XeF2 (I4/mmm) by B1WC → calculated Eg (direct) 4.667 eV
Zr4N3 (Cmmm), -2.4% biaxial strain in the (001) plane by OFR2 → mean density of states in a window of roughly ±0.2 eV centred on EF 0.371 states/eV per atom